{"formula": "amorphous Si46N32C26H28 (SiCN:H, [H] = 21 at.%)", "case": "reaction Si-C + NH3 → Si-NH2 + H-C of one molecule with one Si-C bond, mean over 3 typical bonds", "xc": "r2SCAN+rVV10", "remark": "barely checked against measurements; the glass is a bond-switching model; this glass's gap and easiest reactions may be those of defects; probably about 0.2 eV too low, to judge by coupled cluster on molecules; many such bonds gave no path; at some sites a higher saddle may lie on the way", "energy of the activated complex relative to the free gas and the bare glass [eV]": 1.96}
{"formula": "a-Al2O3 (7.2 OH/nm²)", "case": "reaction O-H* + AlMe3 → O-AlMe2* + CH4 (AlMe3 = trimethylaluminium) at a full inhibitor layer of bis(dimethylamino)dimethylsilane (bound by SiMe2(NMe2)2 + H* → SiC4H12N* + C2H7N; 1.8 per nm²), 1.11 nm² cell", "xc": "HSE06-D3(BJ)//r2SCAN+rVV10", "remark": "not checked against measurements; one patch of a glass that a learned potential made; the slab has a lower form", "TS energy relative to separated reactants [eV]": -0.56, "ΔE‡ (from the adsorbed state) [eV]": 1.13, "shift of the transition-state energy by the inhibitor, inhibited less uninhibited surface, each at its best site [eV]": 0.89, "E(adsorbed products) − E(separated reactants) [eV]": -2.52, "reaction energy from the separated reactants to the separated products [eV]": -2.33}
{"formula": "clean TiN(100)", "case": "reaction Ru(PhEt)(Et-chd) → Ru(PhEt)* + Et-chd* (Ru(PhEt)(Et-chd) = (1-ethyl-1,4-cyclohexadiene)(ethylbenzene)ruthenium), 1.16 nm² cell", "xc": "RPBE//r2SCAN+rVV10", "remark": "r2SCAN+rVV10 missed its lab check on barriers; a lower path may exist; crowded by its periodic images; other bonds change too; the saddle may be that of another motion", "TS energy relative to separated reactants [eV]": 2.50}
{"formula": "clean (110) facet of W", "case": "reaction [C2H3O2]* + MoCl5 → Cl* + [C2H3O2]MoCl4* at a full inhibitor layer of acetic acid (bound by AcOH → C2H3O2* + ½ H2; 7.4 per nm²), less one molecule per cell,, 1.48 nm² cell", "xc": "r2SCAN+rVV10", "remark": "not checked against measurements; from a constrained structure, not a true saddle; the true top may be higher", "TS energy relative to separated reactants [eV]": 0.83}
{"formula": "amorphous SiO2 with 4.1 OH per nm²", "case": "reaction Mo(CO)6 → Mo(CO)5* + CO at a full inhibitor layer of 1,3-dimethylimidazol-2-ylidene (bound by IMe + H* → C5H9N2*; 0.7 per nm²), 1.45 nm² cell", "xc": "ωB97M-V//r2SCAN+rVV10", "remark": "not checked against measurements; an unconfirmed saddle; one patch of a glass that a learned potential made; the slab has a lower form", "TS energy relative to separated reactants [eV]": 0.54, "ΔE‡ (from the adsorbed state) [eV]": 1.19, "shift of the transition-state energy by the inhibitor, inhibited less uninhibited surface, each at its best site [eV]": 0.33}
{"formula": "amorphous Si3N4, surface groups: 4.3 NH2/nm² + 4.3 NH/nm²", "case": "reaction N-H* + HfCl4 → N-HfCl3* + HCl at a full inhibitor layer of CF3COOH (bound by CF3COOH + NH2* → C2O2F3* + NH3; 3.4 per nm²), 1.16 nm² cell", "xc": "r2SCAN+rVV10", "remark": "not checked against measurements; from a constrained structure, not a true saddle; its edge-sharing tetrahedra may be unusually reactive; one patch of a glass that a learned potential made; the slab has a lower form", "TS energy relative to separated reactants [eV]": 0.28, "ΔE‡ (from the adsorbed state) [eV]": 1.37, "shift of the transition-state energy by the inhibitor, inhibited less uninhibited surface, each at its best site [eV]": 1.57}
{"formula": "clean C54-TiSi2(001) surface", "case": "reaction Ru(tmm)(CO)3 → Ru(tmm)(CO)2* + CO* (Ru(tmm)(CO)3 = tricarbonyl(trimethylenemethane)ruthenium) at a full inhibitor layer of pyridine (bound by pyridine → C5H4N* + H*; 3.8 per nm²), less one molecule per cell,, 1.57 nm² cell", "xc": "rev-vdW-DF2//r2SCAN+rVV10", "remark": "not checked against measurements; the slab has a lower form; the top may be a constrained point on the way into the layer", "TS energy relative to separated reactants [eV]": 1.69, "shift of the transition-state energy by the inhibitor, inhibited less uninhibited surface, each at its best site [eV]": 3.95}
{"formula": "Si(100)-(2×1):Cl with one Cl on each dimer atom", "case": "etch step Cl(g) → Cl (on the site's own Si), with the surface's Ge-Si (the named bond) parted (the first reaction of Cl• near the Si-Ge back bond of (*Ge)(*Si)SiCl2; once the site has reacted with 1 Cl2; Ge in place of one of the site's Si neighbours), 1.18 nm² cell", "xc": "rev-vdW-DF2//r2SCAN+rVV10", "remark": "r2SCAN+rVV10 missed its lab check on barriers; another bond may react more easily; includes the strain of a crowded layer; semilocal DFT tends to lower or remove radicals' barriers; the path was followed in a higher electronic state; the saddle may be that of another motion; without the halogen atom's spin-orbit coupling", "TS energy relative to separated reactants [eV]": -0.52}
{"formula": "m-ZrO2(-111) hydroxylated with 4.5 bridging OH nm⁻²", "case": "reaction MoOCl4 → MoOCl3* + Cl*, 1.33 nm² cell", "xc": "HSE06-D3(BJ)//r2SCAN+rVV10", "remark": "r2SCAN+rVV10 missed its lab check on barriers", "TS energy relative to separated reactants [eV]": -1.80}
{"formula": "amorphous SiC:H dielectric whose H atomic fraction is 42% (represented by Si40C44H60)", "case": "reaction Si-CH3 + HF → Si-F + CH4 of one molecule with one Si-CH3 bond, at one 1.89 Å bond picked for a low product, with the attacked Si bonded to 4 C, and the leaving C to 3 H and 1 Si at angles of 104°, 109° and 122° to the bond", "xc": "r2SCAN on r2SCAN+rVV10 geometries", "remark": "barely checked against measurements; the glass is a bond-switching model; probably about 0.2 eV too low, to judge by coupled cluster on molecules", "energy of the activated complex relative to the free gas and the bare glass [eV]": 1.58, "activation energy relative to the molecule's lowest-energy state next to the bond [eV]": 1.89}
{"formula": "a-HfO2 (6.7 OH/nm²)", "case": "reaction O-H* + HfCp2Cl2 → O-Hf(C5H5)Cl2* + CpH (HfCp2Cl2 = dichlorobis(cyclopentadienyl)hafnium) at a full inhibitor layer of (dimethylamino)trimethylsilane (bound by SiMe3(NMe2) + H* → SiC3H9* + C2H7N; 2.5 per nm²), 1.19 nm² cell", "xc": "rev-vdW-DF2//r2SCAN+rVV10", "remark": "not checked against measurements; from a constrained structure, not a true saddle; one patch of a glass that a learned potential made", "TS energy relative to separated reactants [eV]": 2.20, "ΔE‡ (from the adsorbed state) [eV]": 2.86, "shift of the transition-state energy by the inhibitor, inhibited less uninhibited surface, each at its best site [eV]": 2.62}
{"formula": "clean (111) facet of Cu", "case": "reaction Hf(OtBu)4 → Hf(OtBu)3* + OtBu* (Hf(OtBu)4 = tetrakis(tert-butoxo)hafnium) at a full inhibitor layer of pyridine (bound by pyridine → C5H4N* + ½ H2; 4.7 per nm²), 1.48 nm² cell", "xc": "r2SCAN+rVV10", "remark": "not checked against measurements; a surface atom is drawn up, over an unknown barrier; from a constrained structure, not a true saddle", "TS energy relative to separated reactants [eV]": 3.52, "ΔE‡ (from the adsorbed state) [eV]": 4.39, "shift of the transition-state energy by the inhibitor, inhibited less uninhibited surface, each at its best site [eV]": 4.55}